## V2Co2GaSb (space group I-42d, no. 122)
r²SCAN results
first moment of the normalized vanadium partial phonon density of states: 239 cm^-1
first moment of the normalized cobalt partial phonon density of states: 242 cm^-1
first moment of the normalized gallium partial phonon density of states: 189 cm^-1
first moment of the normalized antimony partial phonon density of states: 171 cm^-1